Calculated properties

* monoclinic Ge<sub>2</sub>H<sub>12</sub>B<sub>2</sub>N<sub>2</sub> (P2<sub>1</sub>/c, monoclinic): r2SCAN (remark: doubtful) hole effective mass (harmonic mean over directions) 2.156 m_e
* monoclinic Ba<sub>2</sub>Zn<sub>2</sub>PAsO (Cm, monoclinic): r2SCAN (remark: doubtful) hole effective mass (harmonic mean over directions) 0.504 m_e
* monoclinic ScBr<sub>2</sub>I (C2/m, monoclinic), -2.4% biaxial strain in the (001) plane: r2SCAN (remark: doubtful) hole effective mass (harmonic mean over directions) 0.809 m_e
* triclinic Sc<sub>2</sub>Si<sub>4</sub>O<sub>11</sub> (P-1, triclinic), +0.8% uniaxial strain along [100]: rev-vdW-DF2 (remark: doubtful) hole effective mass (harmonic mean over directions) 5.995 m_e
* cubic Ca<sub>3</sub>WO<sub>6</sub> (tricalcium tungstate) (Fm-3m, cubic), at 3 GPa: mBJ (remark: doubtful) hole effective mass (harmonic mean over directions) 1.820 m_e
* monoclinic CrMn<sub>2</sub>Br<sub>6</sub> (C2/m, monoclinic): r2SCAN+rVV10 hole effective mass (harmonic mean over directions) 3.432 m_e, largest local magnetic moment (spin contribution) 4.515 Bohr magnetons
* Sr3As2 (Fdd2): TASK (remark: doubtful) hole effective mass (harmonic mean over directions) 1.729 m_e
* orthorhombic Al<sub>4</sub>InP<sub>2</sub>Sb<sub>3</sub> (Imm2, orthorhombic), +1.5% uniaxial strain along [001]: WC hole effective mass (harmonic mean over directions) 0.191 m_e
* rhombohedral Mg<sub>3</sub>Zn<sub>4</sub>S<sub>5</sub>Se<sub>2</sub> (R3m, rhombohedral): r2SCAN hole effective mass (harmonic mean over directions) 0.716 m_e
* rhombohedral AlGa<sub>3</sub>O<sub>6</sub> (R3, rhombohedral), +2% biaxial strain in the (0001) plane: PBEsol hole effective mass (harmonic mean over directions) 1.605 m_e, energy difference ΔE with respect to the unstrained lattice 10.64 meV/atom, mean in-plane stress σ<sub>∥</sub> (positive = tensile) 9.148 GPa
* orthorhombic Cs<sub>2</sub>TiBr<sub>4</sub>I<sub>2</sub> (Immm, orthorhombic): LDA hole effective mass (harmonic mean over directions) 0.764 m_e
* triclinic C<sub>20</sub>H<sub>16</sub> (P-1, triclinic), at 1.5 GPa: r2SCAN+D3(BJ) (remark: doubtful: the cell isn't fully relaxed) hole effective mass (harmonic mean over directions) 2.648 m_e